Simulation summary

[DFT (PBEsol)] thortveitite-type scandium disilicate, +2% biaxial strain in the (001) plane (remark: doubtful: the differences between the cells may be largely numerical noise or rounding): hole eff. mass (directional harmonic avg.) = 2.041 m_0
[DFT (PBEsol)] Ge1 S1 Se7 Sn3, freestanding sheet, +2% biaxial strain in its plane: hole eff. mass (directional harmonic avg.) = 0.354 m_0, strain energy per atom = 7.772 meV atom⁻¹, mean normal membrane stress (tension positive) = 1.573 N/m